First-principles data

Within optB88-vdW//rev-vdW-DF2, the reaction NiCp(NO)* → Ni(Cp)* + NO* on Ni/Si-terminated NiSi(111) precovered with 5.2 Cl per nm² (supercell area of 1.16 nm²) (remark: the same calculation in rev-vdW-DF2 missed its lab check on clean surfaces' barriers; the layer rearranges into a higher form than its reference, and a lower one may exist; the search may have missed a lower arrangement of the layer) is found to have an intrinsic activation energy of the surface step, from the adsorbed reactant of 0.57 eV, a transition-state energy referenced to the vapor-phase reactant of -1.31 eV and a ΔETS relative to the clean surface (gas-phase reference for both) of 1.26 eV.
the reaction Ru(C2H5)Cp(CO)* → Ru(C2H5)(CO)* + (Cp)* on Ru(10-11) was studied in optB88-vdW//rev-vdW-DF2 (remark: the same calculation in rev-vdW-DF2 missed its lab check; a bond is so stretched that an adsorbate may be little more than its pieces; only an estimate, as no saddle converged), where its intrinsic activation energy of the surface step, from the adsorbed reactant equals 0.09 eV.
Within RPBE//rev-vdW-DF2, the surface reaction (CH₃)₂NNH₂_ads → CH₃N(CH₂)NH₂_ads + H_ads on Ir(111) with 7.8 × 10¹⁴ cm⁻² of preadsorbed NH (supercell area of 1.03 nm²) (remark: the layer has a lower arrangement that the search missed) is found to have an intrinsic activation energy of the surface step, from the adsorbed reactant of 1.91 eV and a transition-state energy referenced to the vapor-phase reactant of 1.83 eV.
Within optB88-vdW//rev-vdW-DF2, the reaction OH* → H* + O* on Al-terminated D023-ZrAl₃(110) (remark: the same calculation in rev-vdW-DF2 missed its lab check) is found to have an intrinsic activation energy of the surface step, from the adsorbed reactant of 0.93 eV.
Within RPBE//rev-vdW-DF2, the reaction Mo(CH2CHCH2)Cp(CO)2* → Mo(CH2CHCH2)Cp(CO)* + CO* on Mo(110) precovered with 4.6 NH per nm² (1.75 nm² cell) (remark: the barrier may be too high, as the path starts above the reactants' lowest state) is found to have an intrinsic activation energy of the surface step, from the adsorbed reactant of 0.68 eV, a transition-state energy referenced to the vapor-phase reactant of -1.07 eV and a ΔETS relative to the clean surface (gas-phase reference for both) of 0.86 eV.
Within rev-vdW-DF2, the reaction HF* → F* + H* on Rh(100) (remark: this method missed its lab check) is found to have an intrinsic activation energy of the surface step, from the adsorbed reactant of 0.38 eV and a transition-state energy referenced to the vapor-phase reactant of 0.18 eV.
Within r2SCAN+rVV10//rev-vdW-DF2, the surface reaction AlH(CH₃)₂* → AlH(CH₃)* + CH₃* on NiAl(110) (Al/Ni termination) precovered with 1.2 iPr-dad/nm² (1.64 nm² cell, iPr-dad: 1,4-diisopropyl-1,4-diazabutadiene) (remark: the same calculation in rev-vdW-DF2 missed its lab check on clean surfaces' barriers) is found to have an intrinsic activation energy of the surface step, from the adsorbed reactant of 0.47 eV, an Ea of the reverse step, with the products adsorbed apart as the reference of 0.26 eV and a transition-state energy referenced to the vapor-phase reactant of -1.66 eV.